Calculated properties

- thermal ALD of Rh on Rh(111) using (EtCp)Rh(CO)2 followed by (CH3)3CNH2, doses: 10 Pa for 2 s then 100 Pa for 10 s, with 5 s purges: a mean-field microkinetic model on optB88-vdW//rev-vdW-DF2 (worse than guessing on published processes) (remark: this model missed its lab check; the model has no sink for the precursor's carbon, so any that stays limits growth; unlimited, CVD-like growth from an endless supply of gas, with solid C favoured; not yet steady) net Rh growth per cycle (400 °C) 0.56 atoms/nm²